DFT results

According to r2SCAN+rVV10, tetragonal VPt8 (space group I4/mmm) has an elastic shear modulus of 95 GPa and an E-modulus of 256 GPa. According to r2SCAN+rVV10, monoclinic CsAg2BiS3 (space group P21/c) has an elastic shear modulus of 10 GPa and an E-modulus of 27 GPa. At the r²SCAN level, Fe11Co5 (space group P4/mmm) shows an elastic shear modulus of 110 GPa and an E-modulus of 278 GPa. According to r²SCAN, rhombohedral KInO2 (space group R-3m) has an elastic shear modulus of 55 GPa and an E-modulus of 139 GPa. According to r²SCAN, orthorhombic CaPtGa (space group Pnma) has an elastic shear modulus of 25 GPa and an E-modulus of 70 GPa. At the r²SCAN level, rhombohedral Li2ZrWO6 (space group R3) shows an elastic shear modulus of 78 GPa and an E-modulus of 192 GPa. According to r2SCAN+rVV10, tetragonal Hg2Cd2ZnTe5 (space group I-4m2) has an elastic shear modulus of 15 GPa and an E-modulus of 40 GPa. According to r²SCAN, orthorhombic V6MnGe (space group Pmna) has an elastic shear modulus of 95 GPa and an E-modulus of 242 GPa.